{"compound": "Ca2AuTe", "space_group": "Cmcm", "method": "r²SCAN+rVV10", "unscreened Drude plasma energy [eV]": 3.11, "lowest principal unscreened plasma frequency [eV]": 0.92, "lowest volume plasmon energy Ep [eV]": 1.35, "width Δ(ħω) of the transparency band above the plasmon [eV]": 0.00, "αs (opaque sample) [%]": 64, "luminous transmittance of a 10 nm thick film [%]": 53}
{"compound": "Heusler SnZrCo₂", "space_group": "Fm-3m, no. 225", "method": "DFT-r2SCAN", "unscreened Drude plasma energy [eV]": 3.18, "lowest volume plasmon energy Ep [eV]": 17.40, "αs (opaque sample) [%]": 54, "luminous transmittance of a 10 nm thick film [%]": 19, "avg. Im ε_inter for λ from 800 to 2500 nm": 8.3}